Crystal  Space group  Case  Theory  Net spin moment of the cell [μB]  Largest spin moment on one atom [μB]
As2Cs3Li3  R-3m, #166  Pb on the Li site, site fraction 1/12  DFT (LDA)  1  0.260